transition-state theory on r2SCAN+rVV10 gives the reaction BuSH → SBu* + H* (by S-H scission; BuSH = butanethiol) on bare Rh(111) surface (A = 0.99 nm², P = 10 Pa) (remark: this method missed its lab check on sticking probabilities; r2SCAN+rVV10's magnetism here may be an artefact) a common logarithm of the net per-site reaction rate in s⁻¹ at 150 °C, competition from other reactions ignored of 4.4, a common logarithm of the net per-site reaction rate in s⁻¹ at 250 °C, competition from other reactions ignored of 4.4, a common logarithm of the net per-site reaction rate in s⁻¹ at 350 °C, competition from other reactions ignored of 4.3 and a common logarithm of the net per-site reaction rate in s⁻¹ at 450 °C, competition from other reactions ignored of 4.3. transition-state theory on ωB97M-V//r2SCAN+rVV10 predicts that the reaction BuPO3H2 → O2P(OH)Bu* + H* (by O-H scission; BuPO3H2 = butylphosphonic acid) on hydroxylated monoclinic ZrO2(-111), with 4.5 bridging OH per nm² (1.33 nm² cell, gas at 10 Pa) (remark: r2SCAN+rVV10 missed its lab check on sticking probabilities; a lower path may exist; includes a rearrangement of the surface; the product can fall back, so it assumes a further step that takes 1 s; the product is barely a minimum) has a common logarithm of the net per-site reaction rate in s⁻¹ at 150 °C, competition from other reactions ignored of 0.1, a common logarithm of the net per-site reaction rate in s⁻¹ at 250 °C, competition from other reactions ignored of 0.1, a common logarithm of the net per-site reaction rate in s⁻¹ at 350 °C, competition from other reactions ignored of 0.1 and a common logarithm of the net per-site reaction rate in s⁻¹ at 450 °C, competition from other reactions ignored of 0.0. transition-state theory on HSE06-D3(BJ)//r2SCAN+rVV10 predicts that the reaction O-H* + HfCl4 → O-HfCl3* + HCl at a full inhibitor layer of ethanol (bound by EtOH + OH* → C2H5O* + H2O; 5.6 per nm²), less one molecule per cell, on Cu₂O(100) with 5.6 bridging OH/nm² (model of native copper oxide) (A = 1.43 nm², P = 10 Pa) (remark: not checked against measurements; with estimated vibrations) has a common logarithm of the net per-site reaction rate in s⁻¹ at 150 °C, competition from other reactions ignored of 2.2, a common logarithm of the net per-site reaction rate in s⁻¹ at 250 °C, competition from other reactions ignored of 1.9 and a common logarithm of the net per-site reaction rate in s⁻¹ at 350 °C, competition from other reactions ignored of 1.5. transition-state theory on rev-vdW-DF2//r2SCAN+rVV10 gives the reaction WCl5 → WCl4* + Cl* at a full inhibitor layer of aniline (bound by aniline → C6H6N* + ½ H2; 2.0 per nm²), less one molecule per cell, on bare W(110) surface (A = 1.48 nm², P = 10 Pa) (remark: not checked against measurements; the product can fall back, so it assumes a further step that takes 1 s; with estimated vibrations) a common logarithm of the net per-site reaction rate in s⁻¹ at 250 °C, competition from other reactions ignored of 0.8, a common logarithm of the net per-site reaction rate in s⁻¹ at 400 °C, competition from other reactions ignored of 0.6 and a common logarithm of the net per-site reaction rate in s⁻¹ at 550 °C, competition from other reactions ignored of 0.5. transition-state theory on rev-vdW-DF2//r2SCAN+rVV10 predicts that the reaction HfCp(NMe2)3 → C11H22HfN3* + H* (by C-H scission; HfCp(NMe2)3 = (cyclopentadienyl)tris(dimethylamido)hafnium) at a full inhibitor layer of 1-hexyne (bound by BuCCH → C6H9* + ½ H2; 6.1 per nm²) on bare Cu(111) surface (A = 1.48 nm², P = 10 Pa) (remark: not checked against measurements; a surface atom is drawn up, over an unknown barrier; from a constrained structure, not a true saddle; the final products' energy is unknown; with estimated vibrations) has a common logarithm of the net per-site reaction rate in s⁻¹ at 150 °C, competition from other reactions ignored of -54.3, a common logarithm of the net per-site reaction rate in s⁻¹ at 250 °C, competition from other reactions ignored of -44.4 and a common logarithm of the net per-site reaction rate in s⁻¹ at 350 °C, competition from other reactions ignored of -37.7. transition-state theory on HSE06-D3(BJ)//r2SCAN+rVV10 predicts that the reaction O-H* + TiCl4 → O-TiCl3* + HCl on methylated amorphous SiO2 (a model of SiOCH), with 2.8 Si-CH3 and 1.4 OH per nm² (1.45 nm² cell, gas at 10 Pa) (remark: r2SCAN+rVV10 missed its lab check on sticking probabilities; one patch of a glass that a learned potential made; the slab may have a lower form) has a common logarithm of the net per-site reaction rate in s⁻¹ at 150 °C, competition from other reactions ignored of 1.7, a common logarithm of the net per-site reaction rate in s⁻¹ at 250 °C, competition from other reactions ignored of 1.3, a common logarithm of the net per-site reaction rate in s⁻¹ at 350 °C, competition from other reactions ignored of 1.1 and a common logarithm of the net per-site reaction rate in s⁻¹ at 450 °C, competition from other reactions ignored of 1.0. transition-state theory on r2SCAN+rVV10 gives the reaction NH2* + CF3COOH → O2CCF3* + NH3 on amorphous Si3N4 with 4.3 NH2 and 4.3 NH per nm² (1.16 nm² cell, gas at 10 Pa) (remark: this method missed its lab check on sticking probabilities; its edge-sharing tetrahedra may be unusually reactive; one patch of a glass that a learned potential made; the slab has a lower form) a common logarithm of the net per-site reaction rate in s⁻¹ at 150 °C, competition from other reactions ignored of 2.5, a common logarithm of the net per-site reaction rate in s⁻¹ at 250 °C, competition from other reactions ignored of 1.9, a common logarithm of the net per-site reaction rate in s⁻¹ at 350 °C, competition from other reactions ignored of 1.5 and a common logarithm of the net per-site reaction rate in s⁻¹ at 450 °C, competition from other reactions ignored of 1.2. transition-state theory on r2SCAN+rVV10 gives the reaction AcOH → OAc* + H* (by O-H scission; AcOH = acetic acid) on amorphous WO₃ with an OH density of 4.1 nm⁻², as a model of native W oxide (A = 1.46 nm², P = 10 Pa) (remark: this method missed its lab check on sticking probabilities; a higher saddle may lie on the way; an unconfirmed saddle; one patch of a glass that a learned potential made; the product can fall back, so it assumes a further step that takes 1 s; with estimated vibrations) a common logarithm of the net per-site reaction rate in s⁻¹ at 150 °C, competition from other reactions ignored of -3.0, a common logarithm of the net per-site reaction rate in s⁻¹ at 250 °C, competition from other reactions ignored of -4.8, a common logarithm of the net per-site reaction rate in s⁻¹ at 350 °C, competition from other reactions ignored of -6.0 and a common logarithm of the net per-site reaction rate in s⁻¹ at 450 °C, competition from other reactions ignored of -6.9. transition-state theory on rev-vdW-DF2//r2SCAN+rVV10 gives the reaction N-H* + MoO2Br2 → N-MoOBr2(OH)* on AlN(0001) slab in which three of every four top aluminum atoms carry NH₂ and the fourth carries NH₃ (A = 1.00 nm², P = 10 Pa) (remark: this method missed its lab check on sticking probabilities; a lower path may exist; a proton moves first, over the path's highest saddle; includes a surface proton's move; other bonds change too; the polar slab has an unscreened field; the product can fall back, so it assumes a further step that takes 1 s; with estimated vibrations) a common logarithm of the net per-site reaction rate in s⁻¹ at 150 °C, competition from other reactions ignored of -5.4, a common logarithm of the net per-site reaction rate in s⁻¹ at 250 °C, competition from other reactions ignored of -7.1, a common logarithm of the net per-site reaction rate in s⁻¹ at 350 °C, competition from other reactions ignored of -8.3 and a common logarithm of the net per-site reaction rate in s⁻¹ at 450 °C, competition from other reactions ignored of -9.2. transition-state theory on r2SCAN+rVV10 gives the reaction HfCl4 → HfCl3* + Cl* at a full inhibitor layer of pivalic acid (bound by tBuCOOH → C5H9O2* + ½ H2; 3.8 per nm²), less one molecule per cell, on bare Ru(0001) (1.57 nm² cell, gas at 10 Pa) (remark: not checked against measurements; from a constrained structure, not a true saddle; the inhibitors move aside, over an unknown barrier; the rate leaves out the wait in a deeper state, so may be far too fast; the top may be a constrained point on the way into the layer; with estimated vibrations) a common logarithm of the net per-site reaction rate in s⁻¹ at 150 °C, competition from other reactions ignored of -0.5, a common logarithm of the net per-site reaction rate in s⁻¹ at 250 °C, competition from other reactions ignored of -0.3 and a common logarithm of the net per-site reaction rate in s⁻¹ at 350 °C, competition from other reactions ignored of -0.2. transition-state theory on optB88-vdW//r2SCAN+rVV10 gives the reaction EtOH → OEt* + H* (by O-H scission; EtOH = ethanol) on bare Pt(111) surface (A = 1.07 nm², P = 10 Pa) (remark: r2SCAN+rVV10 missed its lab check on sticking probabilities; assumes that the H is carried off; its electronic state is in doubt; with estimated vibrations) a common logarithm of the net per-site reaction rate in s⁻¹ at 150 °C, competition from other reactions ignored of -0.4, a common logarithm of the net per-site reaction rate in s⁻¹ at 250 °C, competition from other reactions ignored of -0.3, a common logarithm of the net per-site reaction rate in s⁻¹ at 350 °C, competition from other reactions ignored of -0.2 and a common logarithm of the net per-site reaction rate in s⁻¹ at 450 °C, competition from other reactions ignored of -0.1. transition-state theory on HSE06-D3(BJ)//r2SCAN+rVV10 gives the reaction Ru(tmm)(CO)3 → C7H5O3Ru* + H* (by C-H scission, and then H2O leaves to the gas; Ru(tmm)(CO)3 = tricarbonyl(trimethylenemethane)ruthenium) at a full inhibitor layer of acetylacetone (enol) (bound by Hacac + OH* → C5H7O2* + H2O; 2.8 per nm²), less one molecule per cell, on native cobalt oxide, modelled as wurtzite CoO(0001) with 5.7 bridging OH/nm² (A = 1.40 nm², P = 10 Pa) (remark: not checked against measurements; an unconfirmed saddle; other bonds change too; with estimated vibrations) a common logarithm of the net per-site reaction rate in s⁻¹ at 150 °C, competition from other reactions ignored of -6.3, a common logarithm of the net per-site reaction rate in s⁻¹ at 250 °C, competition from other reactions ignored of -4.5 and a common logarithm of the net per-site reaction rate in s⁻¹ at 350 °C, competition from other reactions ignored of -3.3. transition-state theory on rev-vdW-DF2//r2SCAN+rVV10 predicts that the reaction [C4H12NSi]* + MoCl5 → Cl* + [C4H12NSi]MoCl4* at a full inhibitor layer of (dimethylamino)trimethylsilane (bound by SiMe3(NMe2) → SiC4H12N* + CH3*; 0.9 per nm²) on bare a-Al₂O₃ (A = 1.11 nm², P = 10 Pa) (remark: not checked against measurements; from a constrained structure, not a true saddle; in the adsorbed product the ligand only bridges to the surface; one patch of a glass that a learned potential made; the product can fall back, so it assumes a further step that takes 1 s; the true top may be higher; with estimated vibrations) has a common logarithm of the net per-site reaction rate in s⁻¹ at 250 °C, competition from other reactions ignored of -13.2, a common logarithm of the net per-site reaction rate in s⁻¹ at 400 °C, competition from other reactions ignored of -13.4 and a common logarithm of the net per-site reaction rate in s⁻¹ at 550 °C, competition from other reactions ignored of -13.5. transition-state theory on r2SCAN+rVV10 gives the reaction Ru(C6H6)(chd) → Ru(chd)* + C6H6* (and then C6H6 leaves to the gas; Ru(C6H6)(chd) = (benzene)(1,3-cyclohexadiene)ruthenium) on bare TiN(100) (1.16 nm² cell, gas at 10 Pa) (remark: this method missed its lab check on sticking probabilities; a higher saddle may lie on the way; an upper limit; the adsorbed molecule has a nearly broken bond) a common logarithm of the net per-site reaction rate in s⁻¹ at 150 °C, competition from other reactions ignored of 4.2, a common logarithm of the net per-site reaction rate in s⁻¹ at 250 °C, competition from other reactions ignored of 4.2, a common logarithm of the net per-site reaction rate in s⁻¹ at 350 °C, competition from other reactions ignored of 4.1 and a common logarithm of the net per-site reaction rate in s⁻¹ at 450 °C, competition from other reactions ignored of 4.1. transition-state theory on ωB97M-V//r2SCAN+rVV10 gives the reaction F* + BuSH → SBu* + HF (BuSH = butanethiol) on fluorine-functionalized amorphous HfO₂ at a coverage of 6.7 F/nm² (A = 1.19 nm², P = 10 Pa) (remark: r2SCAN+rVV10 missed its lab check on sticking probabilities; includes a rearrangement of the surface; one patch of a glass that a learned potential made; other bonds change too; the slab has a lower form) a common logarithm of the net per-site reaction rate in s⁻¹ at 150 °C, competition from other reactions ignored of -5.9, a common logarithm of the net per-site reaction rate in s⁻¹ at 250 °C, competition from other reactions ignored of -3.4, a common logarithm of the net per-site reaction rate in s⁻¹ at 350 °C, competition from other reactions ignored of -2.6 and a common logarithm of the net per-site reaction rate in s⁻¹ at 450 °C, competition from other reactions ignored of -2.2. transition-state theory on rev-vdW-DF2//r2SCAN+rVV10 predicts that the reaction O-H* + RuCp2 → O-Ru(C5H5)* + CpH (RuCp2 = bis(cyclopentadienyl)ruthenium) on amorphous TiO2 with 4.1 OH per nm² (1.46 nm² cell, gas at 10 Pa) (remark: this method missed its lab check on sticking probabilities; one patch of a glass that a learned potential made) has a common logarithm of the net per-site reaction rate in s⁻¹ at 150 °C, competition from other reactions ignored of -9.0, a common logarithm of the net per-site reaction rate in s⁻¹ at 250 °C, competition from other reactions ignored of -7.4, a common logarithm of the net per-site reaction rate in s⁻¹ at 350 °C, competition from other reactions ignored of -6.4 and a common logarithm of the net per-site reaction rate in s⁻¹ at 450 °C, competition from other reactions ignored of -5.6. transition-state theory on r2SCAN+rVV10 predicts that the reaction Mo(CO)6 → Mo(CO)5* + CO* at a full inhibitor layer of methanethiol (bound by MeSH → CH3S* + ½ H2; 7.8 per nm²), less one molecule per cell, on bare Mo(110) surface (A = 1.54 nm², P = 10 Pa) (remark: not checked against measurements; from a constrained structure, not a true saddle; other bonds change too; the inhibitors move aside, over an unknown barrier; with estimated vibrations) has a common logarithm of the net per-site reaction rate in s⁻¹ at 150 °C, competition from other reactions ignored of -16.0, a common logarithm of the net per-site reaction rate in s⁻¹ at 250 °C, competition from other reactions ignored of -13.6 and a common logarithm of the net per-site reaction rate in s⁻¹ at 350 °C, competition from other reactions ignored of -12.0. transition-state theory on r2SCAN+rVV10 predicts that the reaction MoO2Cl* + H2 → MoHO2* + HCl on amorphous Ta₂O₅ at 4.7 OH per nm² with surface O-MoO₂Cl* formed via O-H* + MoO₂Cl₂ → O-MoO₂Cl* + HCl (A = 1.27 nm², P = 10 Pa) (remark: not checked against measurements; one patch of a glass that a learned potential made; the precursor's own reaction is doubtful; the reference surface relaxed to a lower form; the slab has a lower form) has a common logarithm of the net per-site reaction rate in s⁻¹ at 150 °C, competition from other reactions ignored of -13.4, a common logarithm of the net per-site reaction rate in s⁻¹ at 250 °C, competition from other reactions ignored of -10.4, a common logarithm of the net per-site reaction rate in s⁻¹ at 350 °C, competition from other reactions ignored of -8.4 and a common logarithm of the net per-site reaction rate in s⁻¹ at 450 °C, competition from other reactions ignored of -6.9. transition-state theory on r2SCAN+rVV10 gives the reaction Hf(NMe2)4 → Hf(NMe2)3* + NMe2* (Hf(NMe2)4 = tetrakis(dimethylamido)hafnium) at a full inhibitor layer of 3-hexyne (bound by hexyne → C6H9* + ½ H2; 3.4 per nm²) on bare Co(0001) surface (A = 1.47 nm², P = 10 Pa) (remark: not checked against measurements; from a constrained structure, not a true saddle; the final products' energy is unknown; with estimated vibrations) a common logarithm of the net per-site reaction rate in s⁻¹ at 150 °C, competition from other reactions ignored of -39.3, a common logarithm of the net per-site reaction rate in s⁻¹ at 250 °C, competition from other reactions ignored of -32.8 and a common logarithm of the net per-site reaction rate in s⁻¹ at 350 °C, competition from other reactions ignored of -28.4. transition-state theory on HSE06-D3(BJ)//r2SCAN+rVV10 gives the reaction [C6H6N]* + MoO2Cl2 → Cl* + [C6H6N]MoO2Cl at a full inhibitor layer of aniline (bound by aniline + OH* → C6H6N* + H2O; 4.3 per nm²) on amorphous InGaZnO4 with 6.9 OH per nm² (1.16 nm² cell, gas at 10 Pa) (remark: not checked against measurements; from a constrained structure, not a true saddle; one patch of a glass that a learned potential made; the slab has a lower form; with estimated vibrations) a common logarithm of the net per-site reaction rate in s⁻¹ at 250 °C, competition from other reactions ignored of -2.2, a common logarithm of the net per-site reaction rate in s⁻¹ at 400 °C, competition from other reactions ignored of -1.7 and a common logarithm of the net per-site reaction rate in s⁻¹ at 550 °C, competition from other reactions ignored of -1.3. transition-state theory on rev-vdW-DF2//r2SCAN+rVV10 predicts that the reaction O-H* + Ru(acac)2(CO)2 → O-Ru(acac)(CO)2* + Hacac (Ru(acac)2(CO)2 = bis(acetylacetonato)dicarbonylruthenium) on amorphous MoO3 with 4.1 OH per nm² (a model of molybdenum's native oxide) (1.46 nm² cell, gas at 10 Pa) (remark: this method missed its lab check on sticking probabilities; an upper limit; from a constrained structure, not a true saddle; one patch of a glass that a learned potential made; with estimated vibrations) has a common logarithm of the net per-site reaction rate in s⁻¹ at 150 °C, competition from other reactions ignored of -2.5, a common logarithm of the net per-site reaction rate in s⁻¹ at 250 °C, competition from other reactions ignored of -3.0, a common logarithm of the net per-site reaction rate in s⁻¹ at 350 °C, competition from other reactions ignored of -3.2 and a common logarithm of the net per-site reaction rate in s⁻¹ at 450 °C, competition from other reactions ignored of -3.4. transition-state theory on r2SCAN+rVV10 gives the reaction Ru(tmm)(CO)3 → Ru(tmm)(CO)2* + CO (Ru(tmm)(CO)3 = tricarbonyl(trimethylenemethane)ruthenium) on disordered RuO₂ on Ru(0001) with an OH density of 3.8 nm⁻² (ruthenium native-oxide model) (A = 1.57 nm², P = 10 Pa) (remark: this method missed its lab check on sticking probabilities; includes a change of the surface's moments; one patch of a glass that a learned potential made; other bonds change too; the adsorbed molecule has a nearly broken bond; the adsorbed product is no minimum; with estimated vibrations) a common logarithm of the net per-site reaction rate in s⁻¹ at 150 °C, competition from other reactions ignored of -5.3, a common logarithm of the net per-site reaction rate in s⁻¹ at 250 °C, competition from other reactions ignored of -4.6, a common logarithm of the net per-site reaction rate in s⁻¹ at 350 °C, competition from other reactions ignored of -4.0 and a common logarithm of the net per-site reaction rate in s⁻¹ at 450 °C, competition from other reactions ignored of -3.6.